| formula | space group | case | theory | remark | result |
|---|---|---|---|---|---|
| ilmenite MgTiO3 | - | Pm replacing Mg, in the growth that favours it most | r2SCAN with HSE06 band edges | further charges may be stable | E_form (EF at midgap) -0.21 eV |
| ordered CdTe0.5Se0.5 | #115 | Cd monovacancy, in the growth that favours it most | r2SCAN+rVV10 with HSE06 band edges | further charges may be stable | formation energy at the VBM for charge state +4 2.52 eV; formation energy at the VBM for charge state +3 1.94 eV; formation energy at the VBM for charge state +2 1.60 eV; formation energy at the VBM for charge state +1 2.38 eV; formation energy at the VBM for charge state 0 1.77 eV; formation energy at the VBM for charge state -1 2.47 eV |
| SrMg4Ag2(211) surface | #136 | Mg-terminated, with MgAg beneath | DFT (r2SCAN) | - | mean in-plane tensile surface stress 0.4 N/m |
| BiInTeS2 | #11 | - | hybrid DFT (HSE06) | - | calculated single-layer band gap 1.79 eV |
| LaInO3(11-20) surface | #185 | InO2-terminated, with La2O2 beneath, from the bulk band edges | hybrid DFT (HSE06) | - | electron affinity 2.9 eV |
| chalcopyrite MgSiAs2 | - | Li replacing Mg, in the growth that favours it most | r2SCAN with HSE06 band edges | - | formation energy at the VBM for charge state 0 1.21 eV; formation energy at the VBM for charge state -1 1.25 eV |
| C6H5Cu2N5 | #14 | S replacing N, site 4e at 0.29 0.06 0.78 | hybrid DFT (HSE06) | further charges may be stable | (+/0) CTL above the VBM 1.26 eV; (+/0) CTL below the CBM 1.74 eV |
| Rb6InP3S14 | C2/c | As on S's site, site 8f at 0.13 0.39 0.24, in the growth that favours it most | r2SCAN+rVV10 with HSE06 band edges | - | E_form (EF at midgap) 0.85 eV |
| ordered CdGeAs1.5P0.5 | #5 | O replacing P | r2SCAN+rVV10 with HSE06 band edges | - | (+/-) CTL above the VBM 0.51 eV; (+/-) CTL below the CBM 0.31 eV |
| Nb7B4C4(001) surface | #71 | NbC-terminated, with NbC and Nb beneath | DFT (r2SCAN) | - | displacement of surface carbon atoms away from the middle of the slab -0.01 Å; displacement of surface niobium atoms away from the middle of the slab -0.11 Å |
| MgAs4 | P41212 | Si on As's site, site 8b at 0.07 0.68 0.8, in the growth that favours it most | r2SCAN with HSE06 band edges | - | formation energy at the VBM for charge state +1 0.96 eV; formation energy at the VBM for charge state 0 1.15 eV; formation energy at the VBM for charge state -1 1.50 eV |
| Sr2ZnBiN(10-1) surface | #11 | Bi-terminated, with Sr beneath, from the bulk band edges | hybrid DFT (HSE06) | - | valence band maximum below the vacuum level 3.5 eV |